Simulation summary

SrAu5Zn (I-4m2) (at 5 GPa) was studied in DFT-r2SCAN, where its calculated bandgap energy equals 0.0 eV. hexagonal GST-147 (P-3m1, No. 164) (sheared by +1.5% between the [0001] and [1-100] axes) was studied in rev-vdW-DF2 (remark: doubtful: the gap is so narrow that the bands may be crossed or inverted), where its calculated bandgap energy equals 0.1 eV. In experiments on GeSb4Te7 (amorphous), the optical gap is 0.5 eV (film, optical transmission). Within PBEsol+DMFT, Cl6FeKY (P312, No. 149) is found to have a calculated bandgap energy of 3.2 eV. Within WC, antiperovskite Ba3OSn (Pm-3m, No. 221) (ε_biax = +1.2% in the (110) plane) is found to have a calculated bandgap energy of 0.0 eV. BiNbTi (P4/nmm, No. 129) was studied in DFT-r2SCAN, where its calculated bandgap energy equals 0.0 eV. CH6N4O4 (P21/c) was studied in HSE06+D3, where its calculated bandgap energy equals 3.6 eV. Within PBEsol+D3, Au2BiIn (P4/mmm, No. 123) (ε = -2.25% along [100], all other strain components zero) is found to have a calculated bandgap energy of 0.0 eV. Within DFT-PBEsol, Ba5Hf4O13 (I4/mmm, No. 139) (-1% uniaxial strain parallel to [001]) is found to have a calculated bandgap energy of 3.5 eV.